DFT results

Within Stillinger-Weber (force field), a sheet of ordered W0.5Mo0.5S2 (under an in-plane biaxial strain of +2%) is found to have a strain-induced change in total energy of 9.661 meV atom⁻¹ and a mean in-plane 2D stress (positive = tensile) of 2.616 N/m. monoclinic zinc metagermanate in No. 15 (uniaxially strained by +3.6% along [001], zero transverse strain) was studied in PET-OMat-S (machine-learned potential), where its strain-induced change in total energy equals 7.027 meV atom⁻¹ and its axial stress under uniaxial loading (tensile positive) equals 5.002 GPa. Within PET-OMat-S (machine-learned potential), monoclinic TaVMoO8 in No. 8 (-4.5% biaxial strain in (100), no Poisson relaxation) is found to have a strain-induced change in total energy of 60.51 meV atom⁻¹ and a direction-averaged in-plane stress σip (positive for tension) of -18.00 GPa. Na4BrCl3 in Pm-3m (+3% biaxial strain in the (001) plane) was studied in revPBE+D3(BJ), where its strain-induced change in total energy equals 8.102 meV atom⁻¹ and its direction-averaged in-plane stress σip (positive for tension) equals 1.739 GPa. A sheet of InGaSe3 (εyy = +2%, other strain components zero, y in-plane and ⊥ shortest lattice vector) was studied in PET-MAD-S 1.6 (machine-learned potential), where its strain-induced change in total energy equals 2.806 meV atom⁻¹ and its uniaxial stress (tension positive) equals 1.609 N/m. Within PET-OMAD-S+D3(BJ) (machine-learned potential), monoclinic TiGe3O8 in No. 12 (+2% biaxial strain in (010), no Poisson relaxation) is found to have a strain-induced change in total energy of 10.69 meV atom⁻¹ and a direction-averaged in-plane stress σip (positive for tension) of 8.428 GPa. Within LDA, monoclinic Cu2TlSe2O10 in No. 12 ((001)-plane biaxial strain: -1.5%) (remark: doubtful) is found to have a strain-induced change in total energy of 0.931 meV atom⁻¹ and a direction-averaged in-plane stress σip (positive for tension) of -0.738 GPa. Within PBEsol, rhombohedral scandia in No. 160 (-0.5% uniaxial deformation along [1-100]) is found to have a strain-induced change in total energy of 0.130 meV atom⁻¹ and an axial stress under uniaxial loading (tensile positive) of -0.680 GPa. Within GFN1-xTB (tight binding), orthorhombic ordered Ga0.75Al0.25As in No. 25 (+1% uniaxial deformation along [100]) is found to have a strain-induced change in total energy of 0.506 meV atom⁻¹ and an axial stress under uniaxial loading (tensile positive) of 0.680 GPa. orthorhombic MgFeO2 in No. 47 ((001)-plane biaxial strain: +1%) was studied in PBE, where its strain-induced change in total energy equals 1.516 meV atom⁻¹ and its direction-averaged in-plane stress σip (positive for tension) equals 2.425 GPa. tetragonal ordered Ge0.5Si0.5O2 in No. 113 ((001)-plane biaxial strain: +1.2%) was studied in PBEsol, where its strain-induced change in total energy equals 2.901 meV atom⁻¹ and its direction-averaged in-plane stress σip (positive for tension) equals 4.848 GPa. Y3Sc2Al2N7 in R3m (-1.5% biaxial strain in the (0001) plane) was studied in PBE, where its strain-induced change in total energy equals 7.376 meV atom⁻¹ and its direction-averaged in-plane stress σip (positive for tension) equals -6.596 GPa. GeSi2N4 in Imma (-1.6% biaxial strain in the (001) plane) was studied in SevenNet-l3i5 (machine-learned potential), where its strain-induced change in total energy equals 7.750 meV atom⁻¹ and its direction-averaged in-plane stress σip (positive for tension) equals -8.817 GPa. Within MACE-MPA-0 (machine-learned potential), Ga3PAs2 in Cm (+2% uniaxial strain along [010], other dimensions held) is found to have a strain-induced change in total energy of 3.544 meV atom⁻¹ and an axial stress under uniaxial loading (tensile positive) of 2.448 GPa. Within LDA, trigonal ordered Sn0.25Ge0.75 in No. 164 ((0001)-plane biaxial strain: -1.6%) is found to have a strain-induced change in total energy of 6.276 meV atom⁻¹ and a direction-averaged in-plane stress σip (positive for tension) of -2.651 GPa. rutile hafnia in No. 136 ((001)-plane biaxial strain: +1%) was studied in PBE, where its strain-induced change in total energy equals 2.615 meV atom⁻¹ and its direction-averaged in-plane stress σip (positive for tension) equals 3.527 GPa. tetragonal ordered Li0.8Na0.2F in No. 139 (strained +2.25% in shear between [001] and [100]) was studied in PET-OMAD-S+D3(BJ) (machine-learned potential), where its strain-induced change in total energy equals 0.574 meV atom⁻¹ and its shearing stress (τ) equals 0.932 GPa. Within SevenNet-0 (machine-learned potential), hexagonal Ti5Ge3 in No. 193 (-3% uniaxial deformation along [0001]) is found to have a strain-induced change in total energy of 6.334 meV atom⁻¹ and an axial stress under uniaxial loading (tensile positive) of -4.167 GPa. Within MACE-MPA-0 (machine-learned potential), kesterite Ag2ZnSiSe4 (-1% uniaxial deformation along [100]) is found to have a strain-induced change in total energy of 0.249 meV atom⁻¹ and an axial stress under uniaxial loading (tensile positive) of -0.317 GPa. trigonal W2MoO9 in No. 164 ((11-20)-plane biaxial strain: +2.4%) was studied in PET-OMat-S (machine-learned potential), where its strain-induced change in total energy equals 19.39 meV atom⁻¹ and its direction-averaged in-plane stress σip (positive for tension) equals 8.758 GPa. Within PET-OMat-S (machine-learned potential), a sheet of Hf4PtS8TeSe (+2.25% biaxial strain in its plane) is found to have a strain-induced change in total energy of 8.290 meV atom⁻¹ and a mean in-plane 2D stress (positive = tensile) of 1.508 N/m. tetragonal ordered Ge0.5Si2.5N4 in No. 82 ((100)-plane biaxial strain: +1.5%) was studied in PET-MAD-S 1.6 (machine-learned potential), where its strain-induced change in total energy equals 4.923 meV atom⁻¹ and its direction-averaged in-plane stress σip (positive for tension) equals 5.397 GPa. rhombohedral ordered ZnSe0.875Te0.125 in No. 160 (uniaxially strained by +1.5% along [0001], zero transverse strain) was studied in PET-OMat-S (machine-learned potential), where its strain-induced change in total energy equals 1.764 meV atom⁻¹ and its axial stress under uniaxial loading (tensile positive) equals 1.514 GPa. Within SevenNet-l3i5 (machine-learned potential), trigonal HfZr2N3 in No. 164 ((0001)-plane biaxial strain: -2%) is found to have a strain-induced change in total energy of 12.68 meV atom⁻¹ and a direction-averaged in-plane stress σip (positive for tension) of -8.596 GPa. rhombohedral Bi3Se4 in No. 166 (+1.6% uniaxial deformation along [11-20]) was studied in GFN1-xTB (tight binding), where its strain-induced change in total energy equals -2.273 meV atom⁻¹ and its axial stress under uniaxial loading (tensile positive) equals -1.246 GPa. Within PET-OMAD-S+D3(BJ) (machine-learned potential), trigonal ordered Hg0.5Zn0.5S in No. 156 ((10-10)-plane biaxial strain: -0.5%) is found to have a strain-induced change in total energy of 0.355 meV atom⁻¹ and a direction-averaged in-plane stress σip (positive for tension) of -0.524 GPa. Within LDA, monoclinic ordered CsGeCl1.5Br1.5 in No. 8 (strained +0.75% in shear between [001] and [010]) is found to have a strain-induced change in total energy of 0.068 meV atom⁻¹ and a shearing stress (τ) of 0.076 GPa. Within BLYP, tetragonal SrZrO3 in I4/mcm (+1.6% uniaxial strain along [001], other dimensions held) is found to have a strain-induced change in total energy of 3.461 meV atom⁻¹ and an axial stress under uniaxial loading (tensile positive) of 4.573 GPa. Within r²SCAN, cubic aluminum nitride in No. 216 ((111)-plane biaxial strain: +1%) is found to have a strain-induced change in total energy of 3.345 meV atom⁻¹ and a direction-averaged in-plane stress σip (positive for tension) of 5.058 GPa. Within SevenNet-l3i5 (machine-learned potential), rhombohedral ordered Hf0.75Zr0.25N in No. 166 (+3% biaxial strain in (10-10), no Poisson relaxation) is found to have a strain-induced change in total energy of 36.84 meV atom⁻¹ and a direction-averaged in-plane stress σip (positive for tension) of 15.62 GPa. Li2CoGeO4 in P2/m (+1% uniaxial strain along [010]) was studied in rigid-ion Morse (force field), where its strain-induced change in total energy equals 0.822 meV atom⁻¹ and its axial stress under uniaxial loading (tensile positive) equals 2.904 GPa. Within PET-MAD-S 1.6 (machine-learned potential), Ge5Si in P3m1 (+1% biaxial strain in the (0001) plane) is found to have a strain-induced change in total energy of 1.981 meV atom⁻¹ and a direction-averaged in-plane stress σip (positive for tension) of 1.416 GPa.